binary-encounter-Bethe (BEB) theory on G0W0 levels//ωB97X-D3(BJ) run on gaseous IrCl(NH2), name: amidochloroiridium (remark: not checked against measurements; a ground state's spin is unsure) finished: peak total electron-impact ionization cross section = 13.4 Å², electron energy at the peak of the ionization cross section = 70 eV
r²SCAN-D4/SMD//B3LYP-D4 with 12 explicit outer waters run on aqueous equilibrium [Ag(S2O3)(H2O)]⁻ + S2O3²⁻ ⇌ [Ag(S2O3)2]³⁻ + H2O, ligand, in any protonation state: thiosulfate (remark: the same calculation in ωB97M-V/SMD missed its lab check; the method's mean absolute error on like measurements is 2.9 log units) finished: log10 of the binding constant at 25 °C = 10.3
binary-encounter-Bethe (BEB) theory on G0W0 levels//ωB97X-D3(BJ) run on gaseous Mo(CO)2(PH3), name: dicarbonyl(phosphine)molybdenum (remark: not checked against measurements) finished: peak total electron-impact ionization cross section = 19.1 Å², electron energy at the peak of the ionization cross section = 70 eV
TASK on r²SCAN geometries run on Ge-doped InSb (F-43m, 2.3×10²⁰ cm⁻³, 1.56% of Sb sites substituted), without spin-orbit coupling, r2SCAN+rVV10 cell size and shape kept as before doping, periodically spaced neutral dopants (remark: not checked against measurements) finished: band velocity relative to the undoped band's (corrected for the array's band folding, at the Fermi surface) = 0.99, spectral weight kept by the unfolded band (at the Fermi surface) = 98 %, share of the band on Ge (at the Fermi surface) = 1.7 %, share of the band on the replaced atom before doping (at the Fermi surface) = 1.3 %
ωB97M-V//ωB97X-D3(BJ) run on the gas-phase abstraction MoCl4 + SiCl3 → MoCl3 + SiCl4 finished: Eckart tunneling factor at the highest transition state (100 °C) = 1, Eckart tunneling factor at the highest transition state (200 °C) = 1, Eckart tunneling factor at the highest transition state (300 °C) = 1, Eckart tunneling factor at the highest transition state (400 °C) = 1
HSE06 run on a C vacancy near the interface of nitrided SiO2 on the polar faces of 4H-SiC, 0.8 Å into the 4H-SiC from interface 2, the C face, (000-1), of 4H-SiC against nitrided SiO2, at a site bonded to 1 O + 3 Si (remark: one site in one model; this method missed its lab check) finished: effective correlation energy U (charge 0) = 2.58 eV, effective correlation energy U (charge -1) = 0.10 eV
PBEsol on HSE06 geometries run on beta-gallia [C2/m], titanium-for-gallium substitution complexed with the oxygen self-interstitial (Ti_Ga–Oᵢ), charge 0, spin 1/2, on the Ga site with 6 O at a mean 2.00 Å, about C1 symmetry, nucleus: Ti with 7 O at 1.92 to 2.22 Å, part of the defect, 1.93 Å from the atom with the most spin (remark: not checked against measurements; this charge is never the stable one) finished: quadrupole coupling eQVzz/h of ⁴⁷Ti = 26.2 MHz
RPBE//r²SCAN+rVV10 run on clean InN(0001) with a 2×2 In-adatom reconstruction, reaction NH3(g) → NH2* + H* (dissociative adsorption; NH2 goes to the In rest atom and H to the In adatom) at an adatom and the nearest rest atom (bare In and bare In), surface supercell of 1.30 nm² (remark: r2SCAN+rVV10 missed its lab check on barriers; the path was followed in a higher electronic state) finished: activation barrier (from the adsorbed state) = 1.48 eV
r2SCAN run on In-Zn-O in the amorphous phase (In:Zn at. ratio 1:2), Zn atom (bonded to 5 O at 2.02 to 2.19 Å), sample 6, generated by quenching, no defect introduced (remark: such values missed their lab check; a learned potential made the glass) finished: quadrupole coupling C_Q of ⁶⁷Zn = 20.5 MHz, field-gradient asymmetry η = 0.31
RPBE on rescaled rev-vdW-DF2 geometries run on Nb in place of one Cu atom 3.6 Å below the Cu(100) surface (remark: the same calculation in rev-vdW-DF2 missed its lab check on pure metals) finished: substitution energy (Nb taken from solid Nb, Cu returned to solid Cu) = 1.17 eV, segregation energy (from the like site 5.4 Å deep, negative if this site is favored) = 0.10 eV
HSE06 ΔSCF on r²SCAN+rVV10 geometries run on bare monoclinic HfO2(-111), O atom (bonded to Mo) of intact adsorbed MoOCl4, coverage 0.76 per nm² (remark: not checked against measurements; less sure, as electrons probably drifted into a level that the hole pulls down) finished: core-level O 1s binding-energy shift (relative to O bonded to Mo in gaseous MoOCl4) = -2.26 eV
r²SCAN+rVV10 run on ZrSiO₄ (amorphous), reaction Si-O + H2 → Si-H + H-O of one molecule with one Si-O bond, at one Si–O bond, 1.59 Å long, picked to give a low transition state, the attacked Si bound to 4 O and the leaving O bound to 1 Si and 1 Zr at 126° to the bond, taken at the TS (remark: a learned potential made the glass; other bonds change too; the highest of 2 saddles; the attacked bond doesn't fully break) finished: Bader charge of the attacked Si = 3.23 e, Bader charge of the leaving O = -1.47 e, Bader charge of the molecule's attacking H = -0.55 e, Bader charge of the transferred H = 0.66 e
HSE06 on r²SCAN geometries run on a-InGaZnO (In:Ga:Zn = 3:1:2), In atom (bonded to 6 O; to 5 O without the defect; 3.99 Å from the defect) at an O vacancy holding two H (charge 0; as two H on metals; the missing O was bonded to 4 In; nearest metals In at 2.1 Å, In at 2.2 Å, In at 2.5 Å, In at 2.5 Å and Ga at 3.6 Å) (remark: such values missed their lab check, which had only other elements; a learned potential made the glass) finished: quadrupole coupling C_Q of ¹¹⁵In = -396 MHz
r²SCAN+rVV10 run on bare Ru(0001), band of the symmetric N-C stretch of CH3 bonded to N (one mode per cell) at the reacting site before the step NMe2* → MeN=CH2* + H* (earlier: NMe2 is adsorbed alone), 1.0 nm² cell finished: mean length of the stretching bonds = 1.464 Å, Cartesian force constant between the bond's two atoms (along the bond) = 18.3 eV/Å²
HSE06 run on 4H-carborundum [P6₃mc], beryllium-for-silicon substitution complexed with a magnesium-for-silicon substitution (Be_Si–Mg_Si), 4H polytype, charge -1, spin 1/2, on the hexagonal site of Si and the hexagonal site of Si, about C1 symmetry, nucleus: C with 3 Si at 1.85 to 1.87 Å and 1 Mg at 2.17 Å, with the most spin (remark: may be spin-contaminated) finished: isotropic ¹³C hyperfine coupling a = 46.2 MHz, axial ¹³C hyperfine coupling b (A∥ = a + 2b) = 49.2 MHz, net spin on the atom (in its Voronoi cell) = 0.516 electrons, net s spin on the atom (in its PAW sphere) = 0.016 electrons, net p spin on the atom (in its PAW sphere) = 0.278 electrons
r2SCAN run on In-Zn-O in the amorphous phase (In:Zn at. ratio 2:1), Zn atom (bonded to 5 O; to 4 O without the defect; 3.90 Å from the defect) at an O vacancy (charge +2; the missing O was bonded to 4 In; nearest metals In at 2.4 Å, In at 2.4 Å, In at 2.7 Å, In at 2.9 Å and Zn at 3.6 Å) (remark: such values missed their lab check; a learned potential made the glass) finished: quadrupole coupling C_Q of ⁶⁷Zn = -26.1 MHz, field-gradient asymmetry η = 0.82
r2SCAN run on a-InGaZnO₄, Ga atom (with a share of the trapped electrons; neighbours O at 1.87, 1.89 and 1.90 Å; nearest metal Zn at 2.63 Å; 1.89 Å from the defect) at an O vacancy holding one H (charge -1; as H on metal; the missing O was bonded to 1 Ga and 3 Zn; nearest metals Zn at 1.6 Å, Zn at 1.8 Å, Ga at 1.9 Å, Zn at 2.0 Å and In at 3.4 Å) (remark: not checked against measurements; a learned potential made the glass; metals trap two of the electrons, and in HSE06 such forms are almost never as stable as charge +1; without the cell's charged background, about 0.2 eV higher per unit of positive charge; with the core hole its sign may differ) finished: initial-state Ga 1s binding-energy shift (relative to its element's mean in the defect-free film) = 0.02 eV, initial-state Ga 1s binding-energy shift (relative to the same atom without the defect) = -0.08 eV
HSE06 on r²SCAN geometries run on In-Ga-O in the amorphous phase (In:Ga at. ratio 2:1), In atom (bonded to 5 O at 2.07 to 2.25 Å), sample 4, generated by quenching, no defect introduced (remark: such values missed their lab check, which had only other elements; a learned potential made the glass) finished: quadrupole coupling C_Q of ¹¹⁵In = -285 MHz
a mean-field microkinetic model on r²SCAN+rVV10//rev-vdW-DF2 (worse than guessing on published processes) run on thermal ALD of ZrAl3 on Al-terminated D023-ZrAl3(110) from ZrCpCl3, then Al(CH3)3, doses: 10 Pa for 2 s then 100 Pa for 10 s, with 5 s purges (remark: this model missed its lab check; the model has no sink for the precursor's carbon, so any that stays limits growth; no growth of ZrAl3, with solid C favoured; that may be false, as this functional puts deposition too far uphill) finished: net Al growth per cycle (200 °C) = 0.00 atoms/nm², net Zr growth per cycle (200 °C) = 0.00 atoms/nm²
transition-state theory on r²SCAN+rVV10 run on TiN(111) terminated by a full NH layer at the next N lattice sites, reaction N-Ti(C5H5)(NMe2)2* + NH3 → N-Ti(C5H5)(NH2)(NMe2)* + HNMe2 (co-reactant's ligand exchange; following N-H* + TiCp(NMe2)3 → N-Ti(C5H5)(NMe2)2* + HNMe2; the grafted Ti is bonded to one N of the surface), surface supercell of 0.93 nm² (remark: this method missed its lab check on barriers; a higher saddle may lie on the way) finished: log10 of the rate constant of crossing the barrier in s⁻¹ (from the adsorbed state, 300 °C) = 2.2, log10 of the rate constant of crossing the barrier in s⁻¹ (from the adsorbed state, 400 °C) = 3.5
HSE06 ΔSCF run on a-HfO₂/a-InGaZnO₄ stack, added Sn atom (bonded to 6 O at 2.02 to 2.15 Å; 3.3 Å into the amorphous InGaZnO4 from the interface) at Sn on Ga's site (charge +1; 3.3 Å into the amorphous InGaZnO4 from the interface) in a stack (remark: atoms' shifts narrowly missed their lab check; one small model of the interface; includes a wider rearrangement of the stack) finished: core-level Sn 3d5/2 binding energy (from the valence band maximum of amorphous InGaZnO4, calibrated to one measured line) = 484.61 eV
HSE06 ΔSCF run on a-Al₂O₃/a-SiO₂ stack, Si atom (bonded to 4 O at 1.56 to 1.76 Å; 3.8 Å from the defect's centre; 0.3 Å into the amorphous Al2O3 from the interface) at an O vacancy with added 2 H (charge +4; 2.4 Å into the amorphous Al2O3 from the interface) in a stack (remark: atoms' shifts narrowly missed their lab check; one small model of the interface; includes a wider rearrangement of the stack; an unsure alignment; atoms move off their sites; the passivant doesn't stay bonded at the defect; the frozen core made Si's shifts 12% too large in test molecules) finished: core-level Si 2p binding-energy shift (relative to the same atom without the defect) = 2.49 eV
PBEsol run on single Ta atom adsorbed at a close-packed step of Pt(100) (remark: the same calculation in r2SCAN+rVV10 missed its lab check on barriers; the adatom is metastable, as it's lower once it enters or rearranges the surface) finished: hopping barrier on the upper terrace = 2.054 eV, hopping barrier along the step's foot = 1.100 eV, barrier for descending the step by a hop, from its upper edge = 2.377 eV, Ehrlich-Schwoebel barrier by a hop (descent saddle less terrace saddle) = 0.606 eV, barrier for descending the step by exchange, from its upper edge = 0.205 eV, Ehrlich-Schwoebel barrier by exchange (descent saddle less terrace saddle) = -1.567 eV
HSE06 ΔSCF on r²SCAN+rVV10 geometries run on surface-hydroxylated (0001) α-Al₂O₃ (areal density of bridging OH = 15.3 nm⁻²), C atom (bonded to 3 H and N; one of 6 alike) of intact adsorbed In(NMe2)3, adsorbed at a surface density of 0.73 × 10¹⁴ per cm² (remark: its lab check passed, but had no case like this) finished: core-level C 1s binding energy (from the vacuum level of the adsorbate-free surface, calibrated to one measured line) = 289.98 eV